Simulation summary

HfCuF6 in C2/m by r2SCAN+U → minimum copper–fluorine bond distance d_min 1.90 Å, minimum hafnium–fluorine bond distance d_min 1.99 Å
Sr4SCl6 in P42/nmc by r2SCAN+rVV10 shifted to the HSE06 gap → refractive index perpendicular to the c axis at 589 nm 1.76, refractive index along the c axis at 589 nm 1.75
CuCaBaSi3 in Fmmm by r2SCAN → interband ε_2 at 3 eV 14, interband ε_2 at 5 eV 7.3
C13H10Cl5NO in P-1 by r2SCAN+rVV10 → EFG tensor eigenvalue V_zz for O 15.4 ×10²¹ V/m², (V_xx − V_yy)/V_zz at the O site 0.45, magnitude of the O quadrupole coupling constant 9.55 MHz, position of the highest-frequency peak in the oxygen NQR spectrum 2.76 MHz, EFG tensor eigenvalue V_zz for N -7.68 ×10²¹ V/m², (V_xx − V_yy)/V_zz at the N site 0.21
Ga3PtHf4 in Pmm2 by r2SCAN → Fermi-level density of states g(E_F) in the presence of SOC 0.50 per eV per atom
LaMgPtAu in R3m by r2SCAN → avg. Bader vol. (La) 21.9 Å³, avg. Bader vol. (Mg) 6.6 Å³, avg. Bader vol. (Pt) 31.3 Å³, avg. Bader vol. (Au) 29.8 Å³
YCeO2S in P3m1 by r2SCAN → on-site magnetic moment m_Ce 0.90 μ_B
PdN2O2 in R-3m by r2SCAN+rVV10 → CBM effective mass 2.80 m₀
UAgNaSe3 in Cmcm by r2SCAN+rVV10 → largest sphere-integrated spin magnetisation 2.00 μ_B, min E(other magnetic orders) − min E(altermagnetic orders) -15 meV per magnetic atom
In2Zn2Ca in I4/mmm by r2SCAN → spectral position of the reflectivity minimum 510 nm, R at the reflectance dip 57 %
Mg6ScLa in P4/mmm by r2SCAN → mean atomic volume 25.5 Å³ per atom
Fe4Hf5Sc in P4/mmm by r2SCAN → mean atomic volume 17.1 Å³ per atom
NaTl3U2Te6 in C2/m by r2SCAN+rVV10 → on-site magnetic moment m_U 2.22 μ_B
CsLuS2 in R-3m by HSE06 → computed bandgap energy 2.96 eV
CeK2Ge2O6 in C2/m by r2SCAN+U → minimum germanium–oxygen bond distance d_min 1.76 Å, minimum cerium–oxygen bond distance d_min 2.24 Å, minimum potassium–oxygen bond distance d_min 2.81 Å
VHf4N4 in I4/m by r2SCAN → g(E_F) 0.30 per eV per atom